Computed values

We ran LDA on the V2Sn(101) surface [I4/mmm] (12.1 Å thick film) (remark: doubtful: it includes the strain energy of another functional's geometry) and found that its surface energy is 2.23 J/m2.